Calculated properties

With PBEsol, we obtain for CoNiF4 (space group Cmmm) (under biaxial strain of +2.4% in the (001) plane) a maximum atom-resolved spin moment of 2.610 μ_B.

Calculations on rutile TiO2 (under biaxial strain of +1.5% in the (100) plane) with GFN1-xTB (tight binding) yield a strain energy of 3.364 meV/atom and an average in-plane stress (tensile positive) of 3.885 GPa.

Calculations on Pb2TiSnO6 (space group Pmm2) (under biaxial strain of +1.5% in the (001) plane) with PBEsol yield an electron effective mass of 0.55 m_0.

Calculations on a two-dimensional (2D) nanosheet of ZrSnSe4 with LDA yield a lattice parameter a of 3.681 Å, a unit-cell parameter b of 6.649 Å, a nearest-neighbor distance averaged over all atoms of 2.668 Å, a thickness between the outermost atoms of 3.183 Å, a minimum first-shell coordination distance d_min of Sn of 2.679 Å and a distance from tin to the furthest atom in its first coordination sphere of 2.760 Å.